Computed values

r2SCAN+rVV10 run on orthorhombic BaZnF4(010)/cubic SrZrO3(110) interface finished: work of separation W_sep = 0.93 J m-2, shortest nearest-neighbor distance across the interface = 2.32 Å, interfacial dipole = -1.28 eV
r2SCAN+rVV10 run on hexagonal Zr(0001)/hexagonal CdSe(0001)A interface (remark: this method failed a lab check: work of separation) finished: work of separation W_sep = 2.57 J m-2
r2SCAN+rVV10 run on cubic AlAs(110)/trirutile-type Bi2MgO6(110) interface finished: work of separation W_sep = 5.26 J m-2, shortest nearest-neighbor distance across the interface = 1.70 Å, interfacial dipole = -1.59 eV
r2SCAN+rVV10 run on Pb(111) on Nb-ended NbB2(0001) (aluminium diboride structure) finished: work of separation W_sep = 2.79 J m-2, adhesion work (no more than twice the surface energy of the metal) = 0.93 J m-2, Young contact angle θ_Y = 0 deg, vertical distance across the interface = 2.48 Å
r2SCAN+rVV10 run on trigonal BaMg2As2(0001)/rhombohedral SbI3(0001) interface finished: work of separation W_sep = 0.36 J m-2, shortest nearest-neighbor distance across the interface = 3.00 Å, interfacial dipole = -0.25 eV
r2SCAN+rVV10 run on rhombohedral PdCoO2(0001)/monoclinic Pd5B2(100) interface finished: work of separation W_sep = 4.29 J m-2, shortest nearest-neighbor distance across the interface = 2.07 Å, contact potential V_c = -0.31 eV
r2SCAN+rVV10 run on Co(0001) on LiYF4(112) (scheelite structure) (remark: this method failed a lab check: a work of adhesion's change between two substrates) finished: work of separation W_sep = 0.54 J m-2, adhesion work (no more than twice the surface energy of the metal) = 0.54 J m-2, Young contact angle θ_Y = 142 deg
r2SCAN+rVV10 run on Ni(111) bonded to WO3(−101) (remark: this method failed a lab check: a work of adhesion's change between two substrates) finished: work of separation W_sep = 0.96 J m-2, adhesion work (no more than twice the surface energy of the metal) = 0.96 J m-2, Young contact angle θ_Y = 128 deg
r2SCAN+rVV10 run on orthorhombic InSbS3(001)/trigonal ZrS2(0001) interface finished: work of separation W_sep = 0.21 J m-2, shortest nearest-neighbor distance across the interface = 3.26 Å, interfacial dipole = -0.03 eV
r2SCAN+rVV10 run on cubic NdSe(100)/trigonal CaCd2P2(10-11) interface (remark: this method failed a lab check: work of separation) finished: work of separation W_sep = 0.81 J m-2
r2SCAN+rVV10 run on Zn(0001) bonded to W2C(101) finished: work of separation W_sep = 2.56 J m-2, adhesion work (no more than twice the surface energy of the metal) = 1.15 J m-2, Young contact angle θ_Y = 0 deg, vertical distance across the interface = 1.77 Å
r2SCAN+rVV10 run on W(110) bonded to YF3(001) (remark: this method failed a lab check: a work of adhesion's change between two substrates) finished: work of separation W_sep = 0.92 J m-2, adhesion work (no more than twice the surface energy of the metal) = 0.92 J m-2, Young contact angle θ_Y = 140 deg
r2SCAN+rVV10 run on R-3m Sb(0001) on P63/mmc Nb4AlC3(0001) finished: work of separation W_sep = 1.98 J m-2, shortest nearest-neighbor distance across the interface = 2.74 Å, contact potential V_c = -0.45 eV
r2SCAN+rVV10 run on P-Ti3AlC(100)/hexagonal MoTe2(0001) interface (remark: this method failed a lab check: work of separation) finished: work of separation W_sep = 1.03 J m-2
r2SCAN+rVV10 run on Ni(111) bonded to CaMoO4(001) (remark: this method failed a lab check: a work of adhesion's change between two substrates) finished: work of separation W_sep = 0.92 J m-2, adhesion work (no more than twice the surface energy of the metal) = 0.92 J m-2, Young contact angle θ_Y = 129 deg
r2SCAN+rVV10 run on body-centered cubic Mo(110)/hexagonal KSnAs(10-10) interface (remark: this method failed a lab check: work of separation) finished: work of separation W_sep = 2.12 J m-2